DFT results

Experimentally, RuSi (phase not stated) has a formation enthalpy of -15.9 kcal/mol, or -0.345 eV/atom (298 K). B2 ruthenium monosilicide was studied in DFT (PBE), where its formation energy per atom equals -0.63 eV atom⁻¹.
Within SCAN, V3Mn3Sn2 (P-6m2, hexagonal) (remark: doubtful: it includes the strain energy of another functional's geometry) is found to have a formation energy per atom of 0.01 eV atom⁻¹.
AsGaAlSb3 (Imm2, orthorhombic) was studied in DFT (PBEsol), where its N(E) within ~0.2 eV of EF equals 0.251 states/eV per atom.
SnC (P63mc) was studied in HSE06 hybrid DFT, where its calculated smallest direct gap equals 1.679 eV.